First-principles data

compound	space group	system	functional	remark	ΔE$_{sub}$ [eV]
5H-CaAlSi	P$\bar{6}$m2	Zr on the Ca site (site 3 of 3), 1/15 substitution	LDA	doubtful: it includes the strain energy of another functional's geometry	0.17